Simulation summary

β-phase Ga$_2$O$_3$ (C2/m) at a doping level of 1.6×10²¹ cm⁻³ (Zr substituting for 4.17% of the Ga atoms), periodic array of neutral dopants, site beside 6 O, at the undoped r2SCAN lattice, site symmetry m, no spin-orbit coupling; TASK on r2SCAN geometries (remark: not checked against measurements); centre of the Zr d level in the conduction band measured from the top of the valence band 5.95 eV; lower edge of the Zr d level in the conduction band relative to the VBM 5.61 eV; upper limit of the conduction-band Zr d level above the valence band maximum (VBM) 6.19 eV; Zr d-level occupancy (level in the CB) 0.0 %; Zr site-projected character of the CB-resonant Zr d state 71 %
zirconium-doped In$_2$O$_3$ (Ia-3) containing 9.5×10²⁰ cm⁻³ of substitutional Zr_In (3.12% of that sublattice), periodic array of neutral dopants, site beside 6 O, at the undoped r2SCAN lattice, site symmetry 2, no spin-orbit coupling; DFT-r2SCAN (remark: not checked against measurements; another form is close in energy, and other methods may prefer it); centre of the Zr d level in the conduction band measured from the top of the valence band 5.19 eV; lower edge of the Zr d level in the conduction band relative to the VBM 4.63 eV; upper limit of the conduction-band Zr d level above the valence band maximum (VBM) 5.63 eV; Zr d-level occupancy (level in the CB) 0.0 %; Zr site-projected character of the CB-resonant Zr d state 45 %